amorphous InGaZnO4, O atom (bonded to 3 In; 3.43 Å from the defect) at an O vacancy holding one H (charge -1; as H on metal; the missing O was bonded to 3 In and 1 Zn; nearest metals Zn at 1.6 Å, In at 2.0 Å, In at 2.3 Å, In at 2.5 Å and Ga at 3.6 Å) by r2SCAN (remark: not checked against measurements; a learned potential made the glass; metals trap two of the electrons, and in HSE06 such forms are almost never as stable as charge +1; without the cell's charged background, about 0.2 eV higher per unit of positive charge; with the core hole its sign may differ) -> O 1s binding energy shift without final-state effects, relative to the O average in the defect-free film -0.45 eV, initial-state ΔBE(O 1s) vs. the same atom without the defect -0.03 eV